r2SCAN meta-GGA gives ruthenium replacing tungsten in tungsten mononitride (Pm$\bar{3}$m) (remark: not checked against measurements) a dissolution energy of Ru with elemental bulk Ru and W as reference states of 1.39 eV.

detailed balance with unit sticking on rev-vdW-DF2 gives SiF$_3$N(CH$_3$)$_2$ adsorbed on C49 TiSi$_2$(021) with Si termination (a < c < b setting) (remark: this method missed its lab check on binding energies) a log10 of the thermal desorption rate constant k$_{des}$ in s⁻¹ at 200 °C of 12.2, a log10 of the thermal desorption rate constant k$_{des}$ in s⁻¹ at 300 °C of 13.0 and a log10 of the thermal desorption rate constant k$_{des}$ in s⁻¹ at 400 °C of 13.5.

scalar-relativistic r²SCAN gives a free pair of neutral carbon and lead atoms (lowest state found, a positive value means Pb is the positive end of the dipole) an electric dipole moment μ(r = 1.8 Å) of 2.28 D and an electric dipole moment μ(r = 2 Å) of 2.68 D.

rev-vdW-DF2//r²SCAN+rVV10 gives the reaction NH3(g) → N(surface) + 3/2 H2(g) on RuAl(110) surface carrying 8.0 adsorbed nitrogen atoms per nm², with no adsorbates beforehand (1.00 nm² supercell) (remark: r2SCAN+rVV10 missed its lab check; r2SCAN+rVV10's magnetism here may be an artefact; this coverage is unstable against its neighbours, or a lower structure was missed) a mean ΔE$_{rxn}$ from zero up to this coverage of 0.47 eV.

ωB97X-D3(BJ) gives the gas-phase oxidative addition CuI + NH3 → CuH(NH2)I (remark: a species has a lower, rearranged form; a species is a high-lying triplet, not what would really form) a partial charge on the product's copper atom (Hirshfeld scheme) of 0.42 e.

LAK on r²SCAN geometries gives an O atom (bonded to 1 In, 1 Ga and 1 Zn; 3.09 Å from the defect) at interstitial H (charge -1; as H on metal; nearest metals Ga at 1.6 Å, In at 2.6 Å, Zn at 2.7 Å, In at 3.4 Å and Ga at 3.6 Å) in amorphous InGaZnO$_4$ with a low mass density of 4.75 g cm⁻³ (remark: such values missed their lab check; a learned potential made the glass; usually not the lowest form at this charge; the sign means little, as η is near 1) a ¹⁷O quadrupolar coupling constant C_Q of 5.30 MHz.

PBE0-D3(BJ)/SMD//B3LYP-D4 gives the aqueous cleavage of the Si-O bond of Si(OSiH3)2(OCH3)-OSiH3 (a cluster model of SiO2) by HF2⁻ (3 further explicit waters, etchant at 1 mol/L, associative path) (remark: this method missed its lab check; the change with temperature is unreliable) a log10 of the pseudo-first-order Eyring rate constant per bond in s⁻¹ at 80 °C and 1 mol/L etchant of 0.9.

r²SCAN + SOC predicts that ZrBi2 (Pnnm) (r2SCAN structure, axes c < a < b) (remark: without dispersion, so weakly bound layers or chains may lie too far apart) has a ballistic conductance per unit area across the (111) plane of 0.0837 ×10¹⁵ S/m².

rev-vdW-DF2 predicts that Al(CH$_3$)Cl adsorbed on the Co(0001) surface (remark: some starts fell apart, so it may be short-lived) has a shortest Al-Co distance (adsorbate Al, surface Co) of 2.44 angstrom, a shortest Cl-Co distance (adsorbate Cl, surface Co) of 2.41 angstrom, an Al–C bond length in the adsorbate of 1.95 angstrom, a C–H bond length in the adsorbate of 1.10 angstrom and an Al–Cl bond length in the adsorbate of 2.30 angstrom.

PBE0-D3(BJ)/SMD//B3LYP-D4 with no outer waters predicts that the aqueous equilibrium [Hf(OH)4(H2O)2] + NH2OH ⇌ [Hf(NH2O)(OH)3(H2O)2] + H2O (ligand, in any protonation state: hydroxylamine) (remark: not checked against measurements, and ωB97M-V/SMD's mean absolute error on binding constants is 8.1 log units) has a log_10 K (25 °C) of 2.6.

r²SCAN+rVV10 on rescaled r²SCAN geometries predicts that vacancy-trapped carbon in rhodium (Fm$\bar{3}$m) (C coordinated by 5 Rh) (remark: not checked against measurements) has a ZPE-uncorrected E$_{bind}$(C_i–vacancy) with attraction taken as positive of 0.55 eV and an E$_b$(C–vacancy) for interstitial C (positive = bound, incl. r²SCAN ZPE) of 0.55 eV.

r²SCAN+rVV10 predicts that the reaction O-H* + Hf(MeCp)2Me(OMe) → O-Hf(MeCp)2Me* + MeOH (Hf(MeCp)2Me(OMe) = methoxo(methyl)bis(methylcyclopentadienyl)hafnium) at a full inhibitor layer of aniline (bound by aniline + OH* → C6H6N* + H2O; 4.2 per nm²) on amorphous HfO$_2$ film surface with an areal OH density of 6.7/nm² (surface cell area 1.19 nm²) (remark: not checked against measurements; a surface atom is drawn up, over an unknown barrier; from a constrained structure, not a true saddle; one patch of a glass that a learned potential made) has an E$_{TS}$ − E(separated reactants) of 2.94 eV, an activation energy from the adsorbed state of 3.75 eV and a ΔE$_{TS}$, inhibited minus uninhibited surface, each at its best site of 3.65 eV.

r²SCAN+rVV10 gives Al(OEt)3 adsorbed on hydroxylated α-Al2O3(0001), with 15.3 bridging OH per nm² (not dissociated, surface concentration 0.73E14 cm-2) a net atoms-in-molecules (Bader) charge on the adsorbate of 0.05 e and a ΔE$_{vac}$ on adsorption of 0.07 eV.

r²SCAN+rVV10 gives bis(ethylcyclopentadienyl)ruthenium adsorbed on a full inhibitor layer of butanal (bound by butanal → C4H7O* + ½ H2; 3.8 per nm²) on pristine Ru(0001) (surface cell area 1.57 nm²) a shortest H(molecule)–H(inhibitor) distance of 2.14 angstrom, a h(Ru) of the precursor above the uppermost heavy atom of the unperturbed layer of 2.2 angstrom and a total Bader charge of the adsorbed molecule of 0.02 e.

r²SCAN+rVV10//rev-vdW-DF2 predicts that Hf(N(CH3)2)Cp adsorbed on Si-terminated HfSi(210) (axes b < c < a) (remark: the same calculation in rev-vdW-DF2 missed its lab check) has a formation energy relative to Hf(s), CH$_4$(g), NH$_3$(g) and H$_2$(g) of 5.08 eV.

B2GP-PLYP-D3(BJ)//ωB97X-D3(BJ) predicts that the gas-phase electron-impact dissociative ionization e + AlH(NiPr$_2$) → Al(NiPr$_2$)⁺ + H + 2e (remark: not checked against measurements) has a thermodynamic energy threshold E$_{thr}$ at 0 K of 9.09 eV.

GGA-PBEsol predicts that CaTiO$_3$ crystallized in a perovskite lattice ((111) film at 0% biaxial strain, space group Pmn21) (remark: not checked against measurements) has a strain energy relative to the unstrained cell of 2.5 meV per formula unit and a mean in-plane stress (positive for tension) of 0.9 GPa.

optB88-vdW//rev-vdW-DF2 gives the surface dissociation step HCN* + * → CN* + H* on Al/Ni-terminated NiAl(110) (remark: the same calculation in rev-vdW-DF2 missed its lab check) a barrier height from the adsorbed reactant to the transition state of 1.05 eV and a transition-state energy relative to the gas-phase reactant of -0.12 eV.

GGA-PBEsol gives the band of the antisymmetric Hf-Cl stretch of Cl bonded to Hf (2 modes per cell) at the reacting site after the step Si-H* + HfCl4 → Si-HfCl3* + HCl on H-passivated Si(111) surface with one H bonded to each top-layer Si (1.2 nm² surface cell) (remark: the product may have lower forms) an intensity-weighted band center in the harmonic approximation of 396 cm⁻¹.

ωB97M-V//ωB97X-D3(BJ) gives the gas-phase dissociation HfCl3(NEt2)⁺ → HfCl3⁺ + NEt2 (remark: not checked against measurements) a D(0 K) of 3.68 eV.

ωB97M-V//ωB97X-D3(BJ) gives the gas-phase dissociative ionization e⁻ + Si(iBu)F2 → Si(iBu)F⁺ + F + 2 e⁻ (remark: not checked against measurements) a thermodynamic energy threshold E$_{thr}$ at 0 K of 13.23 eV.

r²SCAN on r²SCAN+rVV10 geometries gives one NO molecule in organosilicate glass (SiCOH) with one methyl group to three Si (modelled as Si30C10O55H30) (at one cell's bottleneck, centred 1.45 Å from the nearest atom of the undisturbed glass, closest contact N to H 2.37 Å) (remark: not checked against measurements; the glass is a bond-switching model; the search can miss sites where the gas takes an electron or reacts; a lower site may be missing) a migration barrier from the lowest-energy site to the highest saddle point on the most favorable path through the glass of 0.63 eV.

ωB97M-V//PBE0-D3(BJ) predicts that the gas-phase reaction TiI4 → TiI3 + I (remark: not checked against measurements; unsure, as CCSD(T) disagrees) has an enthalpy of reaction at 298 K of 189.7 kJ/mol.

ωB97M-V//r²SCAN+rVV10 gives the reaction N-H* + MoO2Br2 → N-MoOBr2(OH)* on AlN(0001), with NH2 on three in four of the top Al atoms and NH3 on the rest (1.00 nm² cell) (remark: r2SCAN+rVV10 missed its lab check on barriers; a lower path may exist; a proton moves first, over the path's highest saddle; the polar slab has an unscreened field) a transition-state energy of a proton's move on adsorption (relative to the separated reactants) of 0.06 eV.

RPBE//r²SCAN+rVV10 predicts that the etch step *In + *PH2 + HCl(g) → *In-Cl + PH3(g) (HCl turning PH2 into PH3; once the site has reacted with 2 HCl) on bare InP(110) (1.47 nm² cell) (remark: not checked against measurements; the reference surface relaxed to a lower form) has a ΔE$_{ads}$ before reaction (negative if bound) of -0.09 eV, an E$_{rxn}$, isolated reactants to isolated products of -0.18 eV, a ΔE$_{rxn}$ (separated reactants → separated products, most favourable site found) of -0.58 eV and a ΔE from separated reactants to adsorbed products, prior to desorption of 0.24 eV.

r2SCAN meta-GGA predicts that an In atom (bonded to 6 O at 2.07 to 2.29 Å) in amorphous 2:3:1 indium-gallium-zinc oxide (melt-quench model no. 1, without defects) (remark: such values missed their lab check, which had only other elements; a learned potential made the glass) has a ¹¹⁵In C_Q of 96 MHz and a quadrupole asymmetry parameter η of 0.65.

ωB97M-V//ωB97X-D3(BJ) predicts that the H⁺ + Li + 2e⁻ channel in the electron ionization of gas-phase LiH (remark: not checked against measurements) has a thermodynamic energy threshold E$_{thr}$ at 0 K of 15.95 eV.

ωB97M-V/C-PCM//B3LYP-D4 with no outer waters predicts that the aqueous ([As(HPO$_4$)(OH)$_4$]⁻ + 2 H⁺)/([As(HPO$_4$)(OH)$_2$]⁻ + 2 H$_2$O) half-cell (n = 2) (ligand, in any protonation state: phosphate) (remark: the same calculation in ωB97M-V/SMD missed its lab check) has a standard electrode potential vs SHE of 0.67 V.

r2SCAN meta-GGA predicts that silicon replacing gallium in beta-gallium oxide (C2/m) (Ga tetrahedral site, q = +1) has a Si displacement from the ideal lattice site of 0.01 angstrom.

r²SCAN+rVV10 predicts that one CH4 molecule in a-SiO$_2$ with a low mass density (lowest-energy solute site in one amorphous cell, centred 3.5 Å from the nearest atom of the solute-free host, minimum solute–host separation r(H–O) = 2.76 Å) (remark: not checked against measurements; the glass is a bond-switching model) has a solution energy (relative to the free gas, negative if bound) of -0.30 eV and a ZPE correction to E$_{sol}$ of 0.03 eV.

HSE06 hybrid DFT gives a vacancy on the oxygen sublattice paired with a vacancy on the oxygen sublattice in A-type lanthanum oxide (charge +1, spin 1/2, on the O site with 6 La at a mean 2.73 Å and the O site with 4 La at a mean 2.39 Å, about Cs symmetry, nucleus: La with 6 O at 2.35 to 2.71 Å, with the most spin) (remark: hardly checked against measurements for such a metal; the orbital term is left out, and may be large; the isotropic part lacks core polarization) a smallest-magnitude principal value of the ¹³⁹La hyperfine tensor of 191 MHz, a ¹³⁹La A-tensor principal component (intermediate in magnitude) of 196 MHz and a principal ¹³⁹La hyperfine coupling of largest magnitude of 266 MHz.

DD-PBE0 on HSE06 geometries predicts that magnesium replacing indium paired with fluorine replacing oxygen in bixbyite indium oxide (charge +1, spin 1/2, on the In site with 6 O at a mean 2.18 Å, about C1 symmetry, nucleus: In with 5 O at 2.08 to 2.19 Å, 2.57 Å from the atom with the most spin) has an indium-115 quadrupole coupling constant eQV_zz/h of 135 MHz and a net unpaired spin inside the atomic Voronoi polyhedron of -0.005 electrons.